DFT results

Crystal & Space group & Case & Method & Result \\
\hline
GaAl$_2$N$_3$ & Cm & (101)-oriented surface & r2SCAN & surface energy 2.2 J/m² \\
CuCdAlS$_3$ & Cm & - & PBEsol, with the gap widened to HSE06's & electronic permittivity with the gap widened to HSE06's 5.8; static permittivity with the gap widened to HSE06's 8.7 \\
Ca$_2$Sc$_2$Sn$_2$O & I4/mmm & - & r2SCAN+rVV10 & quadrupole splitting of ¹¹⁹Sn 0.14 mm/s \\
Sr$_3$MgTa$_2$O$_9$ & P$\bar{3}$m1 & - & HSE06 & computed least direct gap 5.12 eV \\
SrLa$_2$Ga$_6$ & P6/mmm & (10$\bar{1}$2)-oriented surface & r2SCAN & surface energy 1.1 J/m² \\
LiTi$_4$O$_8$ & F$\bar{4}$3m & - & r2SCAN & energy of formation -3.1 eV per atom \\
ScAl$_2$Ge$_2$ & P$\bar{3}$m1 & - & r2SCAN & density 4.23 g/cm³; energy above competing phases 13 meV/atom; cohesive energy 4.17 eV/atom; states at Fermi level 0.36 per eV per atom \\
La3B2N4 & Immm & - & r2SCAN, Reuss's bound at 300 K & Reuss bulk modulus at 300 K by r2SCAN 136.1 GPa \\